DFT results

At the r2SCAN+rVV10 level, HfCl4 adsorbed on a full inhibitor layer of acetic acid (bound by AcOH → C2H3O2* + ½ H2; 7.6 per nm²) on clean Ru(0001) (1.57 nm² cell) shows a closest approach of the molecule's Hf to any inhibitor C atom of 3.86 angstrom, a height of the precursor Hf atom above the topmost heavy atom of the undisturbed layer of 3.8 angstrom and a q_Bader of the adsorbed molecule of -0.02 e.